Q: What does LDA (charged gate) give for CN|Si1Ge2Si1|NC at −3% strain with 19×10¹² electrons per cm²?
A: The VG is -1.91 V and the t_CET is 1.68 nm.